Cu(acac)2 adsorbed on Al-terminated θ-CuAl2(001), acac: acetylacetonate by detailed balance with unit sticking on r2SCAN+rVV10//rev-vdW-DF2 (remark: the same calculation in rev-vdW-DF2 missed its lab check on binding energies; the surface itself rearranges) -> log10 of the desorption rate constant in s⁻¹ (200 °C) -30.2, log10 of the desorption rate constant in s⁻¹ (300 °C) -21.4, log10 of the desorption rate constant in s⁻¹ (400 °C) -15.3
Al(CH3CH(CH2)CH3)2Cp adsorbed on Al-terminated D023-ZrAl3(110) by detailed balance with unit sticking on rev-vdW-DF2 (remark: this method missed its lab check on binding energies; some starts fell apart, so it may be short-lived) -> log10 of the desorption rate constant in s⁻¹ (200 °C) 4.8, log10 of the desorption rate constant in s⁻¹ (300 °C) 7.2, log10 of the desorption rate constant in s⁻¹ (400 °C) 8.9
Al(CH3CH(CH2)CH3)2(iPr-amd) adsorbed on Al-terminated Ni2Al3(10-11), iPr-amd: N,N'-diisopropylacetamidinate by detailed balance with unit sticking on rev-vdW-DF2 (remark: this method missed its lab check on binding energies; some starts fell apart, so it may be short-lived) -> log10 of the desorption rate constant in s⁻¹ (200 °C) 4.9, log10 of the desorption rate constant in s⁻¹ (300 °C) 7.8, log10 of the desorption rate constant in s⁻¹ (400 °C) 9.9
CH2CHNH2* on Co/Si-terminated CoSi2(110) by detailed balance with unit sticking on rev-vdW-DF2 (remark: this method missed its lab check on binding energies) -> log10 of the desorption rate constant in s⁻¹ (200 °C) 2.9, log10 of the desorption rate constant in s⁻¹ (300 °C) 5.6, log10 of the desorption rate constant in s⁻¹ (400 °C) 7.5
SiH3CH3 bound to the silicon-terminated (10-11) face of hexagonal-phase MoSi2 by detailed balance with unit sticking on r2SCAN+rVV10//rev-vdW-DF2 (remark: the same calculation in rev-vdW-DF2 missed its lab check on binding energies) -> log10 of the desorption rate constant in s⁻¹ (200 °C) 11.8, log10 of the desorption rate constant in s⁻¹ (300 °C) 12.2, log10 of the desorption rate constant in s⁻¹ (400 °C) 12.5
Ni(CO)4* on Al/Ni-terminated NiAl(110) by detailed balance with unit sticking on optB88-vdW//rev-vdW-DF2 (remark: the same calculation in rev-vdW-DF2 missed its lab check on binding energies) -> log10 of the desorption rate constant in s⁻¹ (200 °C) 0.1, log10 of the desorption rate constant in s⁻¹ (300 °C) 3.0, log10 of the desorption rate constant in s⁻¹ (400 °C) 5.1
CH3N(CH3)CH2C(CH3)O adsorbed on Al/Cu-terminated η2-CuAl(001) (axes b < c < a) by detailed balance with unit sticking on optB88-vdW//rev-vdW-DF2 (remark: the same calculation in rev-vdW-DF2 missed its lab check on binding energies) -> log10 of the desorption rate constant in s⁻¹ (200 °C) -10.8, log10 of the desorption rate constant in s⁻¹ (300 °C) -5.3, log10 of the desorption rate constant in s⁻¹ (400 °C) -1.6
Al(CH3)2F/Pt(111) by detailed balance with unit sticking on RPBE//rev-vdW-DF2 (remark: the same calculation in rev-vdW-DF2 missed its lab check on binding energies; a bond is so stretched that an adsorbate may be little more than its pieces) -> log10 of the desorption rate constant in s⁻¹ (200 °C) 7.7, log10 of the desorption rate constant in s⁻¹ (300 °C) 9.5, log10 of the desorption rate constant in s⁻¹ (400 °C) 10.7
Al(N(CH3)2)2F adsorbed on Al/Ru-terminated RuAl(110) by detailed balance with unit sticking on rev-vdW-DF2 (remark: this method missed its lab check on binding energies) -> log10 of the desorption rate constant in s⁻¹ (200 °C) -10.4, log10 of the desorption rate constant in s⁻¹ (300 °C) -5.2, log10 of the desorption rate constant in s⁻¹ (400 °C) -1.5
cyclo-C(CO)CHCHCHCH adsorbed on Ir(100) by detailed balance with unit sticking on optB88-vdW//rev-vdW-DF2 (remark: the same calculation in rev-vdW-DF2 missed its lab check on binding energies) -> log10 of the desorption rate constant in s⁻¹ (200 °C) -22.3, log10 of the desorption rate constant in s⁻¹ (300 °C) -15.1, log10 of the desorption rate constant in s⁻¹ (400 °C) -10.1
CH3OH adsorbate on the Si-terminated (021) surface of ZrSi2 (axis setting c < a < b) by detailed balance with unit sticking on r2SCAN+rVV10//rev-vdW-DF2 (remark: the same calculation in rev-vdW-DF2 missed its lab check on binding energies) -> log10 of the desorption rate constant in s⁻¹ (200 °C) 8.2, log10 of the desorption rate constant in s⁻¹ (300 °C) 9.6, log10 of the desorption rate constant in s⁻¹ (400 °C) 10.4
MeCpH adsorbed on Si-terminated HfSi(210) (axes b < c < a), MeCpH: 1-methylcyclopentadiene by detailed balance with unit sticking on r2SCAN+rVV10//rev-vdW-DF2 (remark: the same calculation in rev-vdW-DF2 missed its lab check on binding energies) -> log10 of the desorption rate constant in s⁻¹ (200 °C) 4.6, log10 of the desorption rate constant in s⁻¹ (300 °C) 7.0, log10 of the desorption rate constant in s⁻¹ (400 °C) 8.6